Simulation summary

When YCuP2Se6 (P-31c) is calculated with r2SCAN+D3(BJ), the calculated band gap is 1.05 eV.